According to RPBE, carbon interstitial impurity at the Σ3 (112)[1-10] symmetric tilt grain boundary of CsCl-type RuAl (one solute atom per 0.87 nm²) (remark: not checked against measurements) has a ΔE_seg for the preferred segregation site, vs an interstitial site in bulk RuAl (<0 = bound) of -1.31 eV.